DFT results

RPBE on r²SCAN geometries run on Ru-site Na in amorphous Ru80P20, arithmetic mean over sites (remark: not checked against measurements; a learned potential made the glass; only 2 sites gave a value; sites were chosen for an easy hop of the host's atom) finished: attractive interaction energy with a neighbouring Ru vacancy (negative if repulsive) = 0.40 eV
DFT (r2SCAN) run on Zr on Ru's site in amorphous Ru80P20, mean over sites (remark: not checked against measurements; a learned potential made the glass; only 2 sites gave a value; sites were chosen for an easy hop of the host's atom) finished: attractive interaction energy with a neighbouring Ru vacancy (negative if repulsive) = 0.30 eV